Calculated properties

r2SCAN predicts that K1 Mn1 Sb2 Zn1 (I-4m2, #119) has a site magnetic moment (max.) of 4.07 μB, a spontaneous magnetization of 0.33 T, a modulus of the electron spin polarization P(E_F) of 100 % and a min(E_non-FM) − E_FM of 16 meV per magnetic atom.

r2SCAN predicts that Cu1 Mn1 O3 (Cmmm, #65) has a site magnetic moment (max.) of 2.46 μB, a spontaneous magnetization of 0.49 T, a modulus of the electron spin polarization P(E_F) of 41 % and a min(E_non-FM) − E_FM of 31 meV per magnetic atom.

r2SCAN+rVV10 gives CrCl (C2/m) a site magnetic moment (max.) of 3.34 μB and a spontaneous magnetization of 0.00 T.

PBE gives full-Heusler ScCo2Ge a site magnetic moment (max.) of 0.63 μB, a spontaneous magnetization of 0.23 T, a modulus of the electron spin polarization P(E_F) of 90 % and a min(E_non-FM) − E_FM of 21 meV per magnetic atom.

r2SCAN+rVV10 predicts that Cr1 Fe1 H2 O4 (Pm, #6) has a site magnetic moment (max.) of 3.83 μB, a spontaneous magnetization of 0.37 T and a min(E_non-FM) − E_FM of -139 meV per magnetic atom.

PBE predicts that NaMnTiI7 (Cmc21) has a site magnetic moment (max.) of 4.19 μB, a spontaneous magnetization of 0.00 T and a min(E_non-FM) − E_FM of -1 meV per magnetic atom.

r2SCAN predicts that EuTaW4B4 (P4/m) has a site magnetic moment (max.) of 6.38 μB, a spontaneous magnetization of 0.00 T, a modulus of the electron spin polarization P(E_F) of 0.0 % and a min(E_non-FM) − E_FM of -6 meV per magnetic atom.

r2SCAN+U gives Cs1 Mn3 O4 (P-62c, #190) a site magnetic moment (max.) of 3.83 μB, a spontaneous magnetization of 0.32 T, a modulus of the electron spin polarization P(E_F) of 100 % and a min(E_non-FM) − E_FM of -36 meV per magnetic atom.

r2SCAN+U gives Cu1 Ni2 O3 (C2, #5) a site magnetic moment (max.) of 1.66 μB and a spontaneous magnetization of 0.00 T.

r2SCAN gives Co1 Mn1 Na2 O4 (Imma, #74) a site magnetic moment (max.) of 2.63 μB, a spontaneous magnetization of 0.00 T and a min(E_non-FM) − E_FM of -65 meV per magnetic atom.

r2SCAN+U predicts that Ba3 Fe3 O12 Y2 (P1, #1) has a site magnetic moment (max.) of 3.91 μB, a spontaneous magnetization of 0.00 T and a min(E_non-FM) − E_FM of -31 meV per magnetic atom.

r2SCAN predicts that Co1 Ge1 Ir2 (I4/mcm, #140) has a site magnetic moment (max.) of 1.71 μB, a spontaneous magnetization of 0.00 T, a modulus of the electron spin polarization P(E_F) of 0.0 % and a min(E_non-FM) − E_FM of -109 meV per magnetic atom.

r2SCAN+U gives K2NaMnF6 (P4/mnc) (remark: the magnetic order is undecided) a site magnetic moment (max.) of 3.29 μB, a spontaneous magnetization of 0.33 T and a min(E_non-FM) − E_FM of 0.0 meV per magnetic atom.

PBE predicts that Li1 Mn1 O4 Ti1 (C2/c, #15) has a site magnetic moment (max.) of 3.04 μB, a spontaneous magnetization of 0.00 T and a min(E_non-FM) − E_FM of -56 meV per magnetic atom.

r2SCAN+U gives Co1 F6 Pd1 Rb2 (P4/mmm, #123) a site magnetic moment (max.) of 2.60 μB and a min(E_non-FM) − E_FM of -203 meV per magnetic atom.

PBE+U gives VTcF6 (R-3) a site magnetic moment (max.) of 2.12 μB, a spontaneous magnetization of 0.00 T and a min(E_non-FM) − E_FM of -126 meV per magnetic atom.